Computed values

Compound  Symmetry  Functional  Re εr at 633 nm wavelength  Imaginary part of the dielectric constant at a wavelength of 633 nm
In4Sn5  C2/m  DFT (r2SCAN)  -38  36